Simulation summary

According to HSE06, a neutral Ir vacancy defect in Hf2TaIr (space group P4/mmm) (32-atom cell, chemical potentials of the pure elements) (remark: doubtful: it includes the strain energy of another functional's geometry) has an energy of formation of 2.4 eV.

At the r2SCAN+rVV10 level, a neutral He interstitial defect in Pb2Bi2S3Po2 (space group P-3m1) (36-atom cell, chemical potentials of the pure elements) shows an energy of formation of 0.4 eV.

According to r²SCAN, a neutral Sb vacancy (next to 2 Al and 2 Ga) in Ga3AlSb4 (space group P-4m2) (32-atom cell, from the pure elements) has an energy of formation of 3.6 eV.

At the r²SCAN level, a neutral Sc vacancy in Sc3CuZn3Si2 (space group P31m) (27-atom cell, from the pure elements) shows an energy of formation of 3.5 eV.

According to r2SCAN+SOC, a neutral Hf vacancy defect (site 1 of 2) in Hf4CuGaC2 (space group P-6m2) (32-atom cell, chemical potentials of the pure elements) has an energy of formation of 5.3 eV.

At the LDA level, a neutral Se vacancy defect (site 5 of 5) in SnGe5SSe5 (space group Pm) (24-atom cell, chemical potentials of the pure elements) (remark: doubtful: it includes the strain energy of another functional's geometry) shows an energy of formation of 2.7 eV.

According to r2SCAN+rVV10, a neutral Ni-on-Sc antisite in ScIr2NiB (space group P4/mmm) (30-atom cell, chemical potentials of the pure elements) (remark: doubtful: it includes the strain energy of another functional's geometry) has an energy of formation of 4.6 eV.

At the PET-MAD-S 1.6 (machine-learned potential) level, a neutral Ga vacancy defect (site 3 of 4) in La2NiGa10 (space group I4/mmm) (26-atom cell, chemical potentials of the pure elements) shows an energy of formation of 0.7 eV.

At the r²SCAN level, a neutral Si vacancy defect (site 3 of 7) in TaTi7Si7Ge (space group Pm) (32-atom cell, chemical potentials of the pure elements) (remark: doubtful: it includes the strain energy of another functional's geometry) shows an energy of formation of 1.4 eV.

At the r2SCAN+rVV10 level, a neutral Zn vacancy in Sr2ZnO3 (space group Immm) (30-atom cell, from the pure elements) (remark: doubtful: it includes the strain energy of another functional's geometry) shows an energy of formation of 3.8 eV.

According to SevenNet-l3i5 (machine-learned potential), a neutral B vacancy defect in La3Rh9B2Ge (space group P-3m1) (30-atom cell, chemical potentials of the pure elements) (remark: doubtful: it relaxed to a cell whose proportions differ from the given one's by over 8%) has an energy of formation of 1.3 eV.

According to r²SCAN, a neutral Se vacancy defect in ordered PbSnSe0.5Te1.5 (space group R-3m) (32-atom cell, chemical potentials of the pure elements) has an energy of formation of 2.4 eV.

At the r²SCAN level, a neutral Sr vacancy defect in SrMg2Y (space group P4/mmm) (32-atom cell, chemical potentials of the pure elements) shows an energy of formation of 1.8 eV.

At the rVV10 level, a neutral Pt interstitial in TiPt4Se10 (space group P-3m1) (45-atom cell, chemical potentials of the pure elements) shows an energy of formation of 0.9 eV.

At the PET-MAD-S 1.6 (machine-learned potential) level, a neutral Ga-on-As antisite (site 2 of 3) in Ga5AlAs6 (space group P31m) (36-atom cell, chemical potentials of the pure elements) shows an energy of formation of 2.4 eV.

At the PBEsol level, a neutral C vacancy in CoCN2 (space group P63/mmc) (32-atom cell, from the pure elements) shows an energy of formation of 0.5 eV.

According to MACE-MPA-0 (machine-learned potential), a neutral Sn-on-Sb antisite in Cd2Sn2As3Sb (space group C2) (32-atom cell, from the pure elements) has an energy of formation of 0.3 eV.

At the r2SCAN+rVV10 level, a neutral S-on-Sn antisite in PbSnS2 (space group P-1) (32-atom cell, chemical potentials of the pure elements) (remark: doubtful: the cells may differ in a second way, such as a distortion that only some of them made, so their differences needn't come from the stated change) shows an energy of formation of 1.0 eV.

According to LDA, a neutral Y vacancy defect (site 1 of 2) in Y6InTe5 (space group C2/m) (36-atom cell, chemical potentials of the pure elements) (remark: doubtful: it includes the strain energy of another functional's geometry) has an energy of formation of 1.7 eV.

According to HSE06, a neutral Pd vacancy defect in La4RhPd (space group P4/mcc) (24-atom cell, chemical potentials of the pure elements) (remark: doubtful: it includes the strain energy of another functional's geometry) has an energy of formation of 2.1 eV.

At the r2SCAN+rVV10 level, a neutral Ti vacancy (site 2 of 2) in Ti3Ni4As4 (space group I-42m) (33-atom cell, from the pure elements) (remark: doubtful: it includes the strain energy of another functional's geometry) shows an energy of formation of 3.9 eV.

At the SCAN level, a neutral Ir-on-Cr antisite in MoCr4Ir (space group F-43m) (24-atom cell, chemical potentials of the pure elements) (remark: doubtful: it includes the strain energy of another functional's geometry) shows an energy of formation of -0.6 eV.

At the HSE06 level, a neutral Sc-on-In antisite (site 2 of 2) in ordered Sc0.125In0.375Al0.5N (space group C2) (32-atom cell, chemical potentials of the pure elements) shows an energy of formation of -3.5 eV.

At the r²SCAN level, a neutral Pt vacancy defect in RhCo5Pt2 (space group I4/mmm) (32-atom cell, chemical potentials of the pure elements) (remark: doubtful: it includes the strain energy of another functional's geometry) shows an energy of formation of 1.8 eV.

According to rVV10, a neutral Se interstitial in ordered PtS0.2Se1.8 (space group P3m1) (45-atom cell, chemical potentials of the pure elements) (remark: doubtful: the cell, or its vacuum, may be too small for this result) has an energy of formation of 2.0 eV.

At the rMS-RPBEl level, a neutral Au vacancy in ZrAuAl2 (space group P4/mmm) (32-atom cell, from the pure elements) (remark: doubtful: it includes the strain energy of another functional's geometry) shows an energy of formation of 2.8 eV.

At the BEEF-vdW level, a neutral Cu vacancy defect in A-site-ordered perovskite YV4Cu3O12 (40-atom cell, chemical potentials of the pure elements) (remark: doubtful: it includes the strain energy of another functional's geometry) shows an energy of formation of -0.2 eV.

At the vdW-DF-cx level, a neutral Ca vacancy defect (10-fold site) in Ca4Cu (space group P-1) (copper-rich, 30 atoms/cell) (remark: doubtful: it includes the strain energy of another functional's geometry) shows an energy of formation of 1.2 eV.

According to LAK, a neutral As-on-Zr antisite in half-Heusler ZrIrAs (space group F-43m) (48-atom cell, chemical potentials of the pure elements) (remark: doubtful: it includes the strain energy of another functional's geometry) has an energy of formation of 2.9 eV.

At the WC level, a neutral Mo vacancy defect in MoPd6Zn (space group P4/mmm) (32-atom cell, chemical potentials of the pure elements) (remark: doubtful: it includes the strain energy of another functional's geometry) shows an energy of formation of 1.7 eV.

According to rVV10, a neutral Li interstitial defect in cubic perovskite cesium calcium hydride (40-atom cell, chemical potentials of the pure elements) (remark: doubtful: it includes the strain energy of another functional's geometry) has an energy of formation of 1.0 eV.

According to LDA, a neutral Zn vacancy defect (site 6 of 6) in Zn3S2Se (space group Pm) (24-atom cell, chemical potentials of the pure elements) (remark: doubtful: it includes the strain energy of another functional's geometry) has an energy of formation of 3.9 eV.